YFe₆Si₆ [P6/mmm] by r2SCAN -> absorption of a small sphere in water (400 to 700 nm) 13 μm²/μm³, absorption of a small sphere in water (700 to 1350 nm) 5.1 μm²/μm³
WTe₂ [C2/m] by r2SCAN+rVV10 -> absorption of a small sphere in water (400 to 700 nm) 6.4 μm²/μm³, absorption of a small sphere in water (700 to 1350 nm) 3.4 μm²/μm³
WPt₄Cu [C2/m] by r2SCAN -> absorption of a small sphere in water (400 to 700 nm) 11 μm²/μm³, absorption of a small sphere in water (700 to 1350 nm) 3.2 μm²/μm³
Y₂AlTe [Cmcm] by r2SCAN+rVV10 -> absorption of a small sphere in water (400 to 700 nm) 21 μm²/μm³, absorption of a small sphere in water (700 to 1350 nm) 8.1 μm²/μm³
Y2TaRu5B2 [P4/mbm] by r2SCAN -> absorption of a small sphere in water (400 to 700 nm) 8.9 μm²/μm³, absorption of a small sphere in water (700 to 1350 nm) 7.0 μm²/μm³
YAsSe [P4/nmm] by r2SCAN -> absorption of a small sphere in water (400 to 700 nm) 23 μm²/μm³, absorption of a small sphere in water (700 to 1350 nm) 3.8 μm²/μm³
Co2VSi [Fm-3m] by r2SCAN -> absorption of a small sphere in water (400 to 700 nm) 4.1 μm²/μm³, absorption of a small sphere in water (700 to 1350 nm) 4.0 μm²/μm³
YHfNi2 [P4/mmm] by r2SCAN -> absorption of a small sphere in water (400 to 700 nm) 19 μm²/μm³, absorption of a small sphere in water (700 to 1350 nm) 8.0 μm²/μm³